Simulation summary

SrZn$_{2}$F$_{6}$ (space group C2/m) was studied in r2SCAN+D3(BJ)-ATM (remark: doubtful), where its hole mass (harmonic mean over directions) equals 5.396 m_e.

Within MVS, CaLaBiTe (space group R3m) is found to have a hole mass (harmonic mean over directions) of 0.471 m_e.

Within TASK, ScAl$_{2}$N$_{3}$ (space group Imm2) is found to have a hole mass (harmonic mean over directions) of 2.120 m_e.

K$_{2}$TiWN$_{4}$ (space group I-4) was studied in r2SCAN-L, where its hole mass (harmonic mean over directions) equals 0.954 m_e.

Ba$_{2}$Sr$_{2}$Ti$_{2}$Se$_{5}$S$_{3}$ (space group P1) was studied in r2SCAN+SOC (remark: doubtful), where its hole mass (harmonic mean over directions) equals 1.227 m_e.

Cs$_{2}$K$_{2}$Cd$_{2}$Te$_{3}$Se (space group C2) was studied in DFT-r2SCAN (remark: doubtful), where its hole mass (harmonic mean over directions) equals 1.135 m_e.

Within PBEsol+D3, KLi2Bi (space group Pmmn) is found to have a hole mass (harmonic mean over directions) of 0.163 m_e.

Within r2SCAN+D4, Cs$_{2}$Rb$_{2}$BeAsP (space group R3m) is found to have a hole mass (harmonic mean over directions) of 1.493 m_e.

ZrTiPt$_{2}$Si$_{2}$ (space group P-4m2) was studied in DFT-r2SCAN, where its hole mass (harmonic mean over directions) equals 0.571 m_e.

Zn$_{6}$Se$_{5}$O (space group Pm) was studied in AM05, where its hole mass (harmonic mean over directions) equals 0.197 m_e.

Within HISS, Cu$_{2}$HgSiS$_{4}$ (space group I-42m) is found to have a hole mass (harmonic mean over directions) of 0.529 m_e.

Within rMGGAC, Mg$_{3}$Se$_{2}$Te (space group Imm2) is found to have a hole mass (harmonic mean over directions) of 0.794 m_e.